We ran PBEsol+U on Ru$_2$In$_2$O$_7$ [No. 227] and found that its electronic part of the relative permittivity (ε$_{el}$) is 8.30, its ionic permittivity is 14.1, its refraction index is 2.88, its birefringence Δn is 0.000, its R (below E$_g$) is 0.235 and its electronic polarizability is 21.0 Å³ per formula unit.
We ran hybrid DFT (HSE06) on Ti$_2$SrO$_5$ [No. 63] and found that its electronic part of the relative permittivity (ε$_{el}$) is 4.71, its refraction index is 2.17, its birefringence Δn is 0.053, its R (below E$_g$) is 0.136 and its electronic polarizability is 12.9 Å³ per formula unit.
When In2(TeO3)3 [Pnma] is calculated with DFT (r2SCAN), the electronic part of the relative permittivity (ε$_{el}$) is 4.45, the ionic permittivity is 11.0, the refraction index is 2.11, the birefringence Δn is 0.124, the R (below E$_g$) is 0.127 and the electronic polarizability is 26.2 Å³ per formula unit.
We ran DFT (r2SCAN) on Na6P4O10·4H2O [P-1] and found that its electronic part of the relative permittivity (ε$_{el}$) is 2.43, its ionic permittivity is 3.75, its refraction index is 1.56, its birefringence Δn is 0.100, its R (below E$_g$) is 0.048 and its electronic polarizability is 27.7 Å³ per formula unit.
We ran r2SCAN+U and HSE06 on CrSc$_3$O$_6$ [No. 148] and found that its electronic part of the relative permittivity (ε$_{el}$) is 4.13, its ionic permittivity is 8.89, its refraction index is 2.03, its birefringence Δn is 0.021, its R (below E$_g$) is 0.116 and its electronic polarizability is 13.8 Å³ per formula unit.
When Fe$_2$Ag$_2$Sr$_3$O$_5$Se$_2$ [No. 139] is calculated with r2SCAN and PBEsol+U, the electronic part of the relative permittivity (ε$_{el}$) is 7.47, the ionic permittivity is 20.8, the refraction index is 2.73, the birefringence Δn is 0.023, the R (below E$_g$) is 0.216 and the electronic polarizability is 36.8 Å³ per formula unit.
We ran r2SCAN+U and HSE06 on FeSiP3O11 [R-3c] and found that its electronic part of the relative permittivity (ε$_{el}$) is 2.72, its ionic permittivity is 3.63, its refraction index is 1.65, its birefringence Δn is 0.008, its R (below E$_g$) is 0.060 and its electronic polarizability is 17.1 Å³ per formula unit.
We ran DFT (r2SCAN) on Zn$_2$SrBaO$_2$Te$_2$ [No. 156] and found that its electronic part of the relative permittivity (ε$_{el}$) is 5.48, its ionic permittivity is 5.73, its refraction index is 2.34, its birefringence Δn is 0.310, its R (below E$_g$) is 0.161 and its electronic polarizability is 28.2 Å³ per formula unit.
We ran hybrid DFT (HSE06) on HgMgSe$_2$ [No. 156] and found that its electronic part of the relative permittivity (ε$_{el}$) is 6.35, its refraction index is 2.52, its birefringence Δn is 0.088, its R (below E$_g$) is 0.186 and its electronic polarizability is 16.8 Å³ per formula unit.
When Cu2O(SeO3) [P21/c] is calculated with hybrid DFT (HSE06), the electronic part of the relative permittivity (ε$_{el}$) is 3.90, the refraction index is 1.97, the birefringence Δn is 0.059, the R (below E$_g$) is 0.107 and the electronic polarizability is 10.3 Å³ per formula unit.
We ran r2SCAN and PBEsol+U on VInSe$_3$ [No. 11] and found that its electronic part of the relative permittivity (ε$_{el}$) is 13.6, its ionic permittivity is 3.64, its refraction index is 3.69, its birefringence Δn is 0.540, its R (below E$_g$) is 0.329 and its electronic polarizability is 23.3 Å³ per formula unit.
When CuAu-ordered AlGaAs$_2$ is calculated with hybrid DFT (HSE06), the electronic part of the relative permittivity (ε$_{el}$) is 9.40, the refraction index is 3.07, the birefringence Δn is 0.004, the R (below E$_g$) is 0.258 and the electronic polarizability is 16.1 Å³ per formula unit.
We ran DFT (r2SCAN) on SnMgCaF$_6$ [No. 149] (remark: has imaginary modes) and found that its electronic part of the relative permittivity (ε$_{el}$) is 2.49, its refraction index is 1.58, its birefringence Δn is 0.007, its R (below E$_g$) is 0.050, its electronic polarizability is 10.7 Å³ per formula unit and its maximum polar-mode LO frequency ω$_{LO}$ is 516 1/cm.
When WLa$_3$O$_6$Cl$_3$ [No. 176] is calculated with hybrid DFT (HSE06), the electronic part of the relative permittivity (ε$_{el}$) is 4.25, the refraction index is 2.06, the birefringence Δn is 0.086, the R (below E$_g$) is 0.120 and the electronic polarizability is 26.1 Å³ per formula unit.
We ran hybrid DFT (HSE06) on Sn$_3$SrTe$_4$ [No. 123] and found that its electronic part of the relative permittivity (ε$_{el}$) is 25.9, its refraction index is 5.09, its birefringence Δn is 0.917, its R (below E$_g$) is 0.451 and its electronic polarizability is 56.7 Å³ per formula unit.
We ran PBEsol+U on galaxite (manganese aluminum oxide) and found that its electronic part of the relative permittivity (ε$_{el}$) is 3.55, its ionic permittivity is 5.57, its refraction index is 1.88, its birefringence Δn is 0.000, its R (below E$_g$) is 0.094 and its electronic polarizability is 7.61 Å³ per formula unit. As measured, it has a refractive index of 1.8 (spinel, at 589 nm).
We ran DFT (r2SCAN) on t-hafnia and found that its electronic part of the relative permittivity (ε$_{el}$) is 4.73, its refraction index is 2.17, its birefringence Δn is 0.109, its R (below E$_g$) is 0.137, its electronic polarizability is 4.40 Å³ per formula unit and its maximum polar-mode LO frequency ω$_{LO}$ is 724 1/cm. When HfO2 (phase not stated) is measured, the electronic permittivity is 4 (from refractive index squared) and the refractive index is 2.08 (at 480 nm).
We ran hybrid DFT (HSE06) on MnCsP$_4$O$_{12}$ [No. 4] and found that its electronic part of the relative permittivity (ε$_{el}$) is 2.58, its refraction index is 1.61, its birefringence Δn is 0.051, its R (below E$_g$) is 0.054 and its electronic polarizability is 21.4 Å³ per formula unit.
When pyrochlore lutetium titanate is calculated with DFT (r2SCAN) (remark: has imaginary modes), the electronic part of the relative permittivity (ε$_{el}$) is 5.48, the ionic permittivity is 279, the refraction index is 2.34, the birefringence Δn is 0.000, the R (below E$_g$) is 0.161 and the electronic polarizability is 17.9 Å³ per formula unit.
We ran DFT (r2SCAN) on K$_2$Pb(OH)$_6$ (potassium hexahydroxoplumbate(IV)) [No. 148] and found that its electronic part of the relative permittivity (ε$_{el}$) is 2.91, its ionic permittivity is 4.36, its refraction index is 1.70, its birefringence Δn is 0.046, its R (below E$_g$) is 0.068 and its electronic polarizability is 15.2 Å³ per formula unit.
We ran hybrid DFT (HSE06) on NiP2O7 [P21] and found that its electronic part of the relative permittivity (ε$_{el}$) is 5.08, its refraction index is 2.25, its birefringence Δn is 0.432, its R (below E$_g$) is 0.148 and its electronic polarizability is 15.6 Å³ per formula unit.
When Na4BeAlSi4O12Cl [I-4] is calculated with DFT (r2SCAN), the electronic part of the relative permittivity (ε$_{el}$) is 2.25, the ionic permittivity is 2.52, the refraction index is 1.50, the birefringence Δn is 0.004, the R (below E$_g$) is 0.040 and the electronic polarizability is 23.1 Å³ per formula unit. When it is measured, the refractive index is 1.495 (tugtupite, at 589 nm) and the size of the birefringence is 0.006 (tugtupite, natural mineral).
When AgInMo$_2$O$_8$ (silver indium molybdate) [No. 164] is calculated with DFT (r2SCAN) (remark: has imaginary modes), the electronic part of the relative permittivity (ε$_{el}$) is 3.49, the refraction index is 1.87, the birefringence Δn is 0.128, the R (below E$_g$) is 0.092, the electronic polarizability is 20.8 Å³ per formula unit and the maximum polar-mode LO frequency ω$_{LO}$ is 984 1/cm.
We ran r2SCAN and r2SCAN+rVV10 on Sc$_2$CaTe$_4$ [No. 10] and found that its electronic part of the relative permittivity (ε$_{el}$) is 8.91, its ionic permittivity is 8.76, its refraction index is 2.98, its birefringence Δn is 0.543, its R (below E$_g$) is 0.248 and its electronic polarizability is 37.7 Å³ per formula unit.
When MgSc2F8 [C2/m] is calculated with hybrid DFT (HSE06), the electronic part of the relative permittivity (ε$_{el}$) is 2.24, the refraction index is 1.50, the birefringence Δn is 0.077, the R (below E$_g$) is 0.040 and the electronic polarizability is 9.06 Å³ per formula unit.
We ran DFT (r2SCAN) on Na2B12H12 [P21/c] and found that its electronic part of the relative permittivity (ε$_{el}$) is 2.69, its ionic permittivity is 1.75, its refraction index is 1.64, its birefringence Δn is 0.032, its R (below E$_g$) is 0.059 and its electronic polarizability is 22.0 Å³ per formula unit.
We ran hybrid DFT (HSE06) on Pb$_6$BAs$_5$O$_{20}$ [No. 81] and found that its electronic part of the relative permittivity (ε$_{el}$) is 3.61, its refraction index is 1.90, its birefringence Δn is 0.009, its R (below E$_g$) is 0.096 and its electronic polarizability is 56.5 Å³ per formula unit.
We ran hybrid DFT (HSE06) on Ag$_3$ScP$_2$O$_8$ [No. 12] and found that its electronic part of the relative permittivity (ε$_{el}$) is 3.47, its refraction index is 1.86, its birefringence Δn is 0.075, its R (below E$_g$) is 0.091 and its electronic polarizability is 19.1 Å³ per formula unit.
We ran r2SCAN and PBEsol+U on CrAg$_2$S$_2$F [No. 164] and found that its electronic part of the relative permittivity (ε$_{el}$) is 12.9, its ionic permittivity is 10.6, its refraction index is 3.60, its birefringence Δn is 0.734, its R (below E$_g$) is 0.319 and its electronic polarizability is 18.8 Å³ per formula unit.
When Sb$_2$Se$_3$ (antimony triselenide) [No. 43] is calculated with r2SCAN and r2SCAN+rVV10 (remark: has imaginary modes), the electronic part of the relative permittivity (ε$_{el}$) is 24.5, the refraction index is 4.95, the birefringence Δn is 2.849, the R (below E$_g$) is 0.441, the electronic polarizability is 30.1 Å³ per formula unit and the maximum polar-mode LO frequency ω$_{LO}$ is 209 1/cm. Measurements on Sb2Se3 (Sb2S3 type, Pnma) find an electronic permittivity of 15.1 (single crystal, along c, 90 K, infrared reflectivity). Measurements on Sb2Se3 (amorphous) find a refractive index of 4.013 (at 633 nm, ellipsometry).
When In$_2$S$_5$ [No. 9] is calculated with hybrid DFT (HSE06), the electronic part of the relative permittivity (ε$_{el}$) is 6.15, the refraction index is 2.48, the birefringence Δn is 0.180, the R (below E$_g$) is 0.181 and the electronic polarizability is 24.9 Å³ per formula unit.
We ran r2SCAN and r2SCAN+rVV10 on 1T-ZrS2 [P-3m1] and found that its electronic part of the relative permittivity (ε$_{el}$) is 8.09, its ionic permittivity is 22.0, its refraction index is 2.85, its birefringence Δn is 0.842, its R (below E$_g$) is 0.230 and its electronic polarizability is 11.5 Å³ per formula unit. In experiments on ZrS2 (P-3m1), the electronic permittivity is 9.23 (CdI2 type, in the basal plane, 298 K, infrared reflectance) and the refractive index is 3.14 (in the basal plane).